Computed values

hybrid DFT (HSE06) gives face-centered cubic Mo (remark: doubtful: it includes the strain energy of another functional's geometry) a total energy with respect to the body-centered cubic phase of 581.0 meV/atom.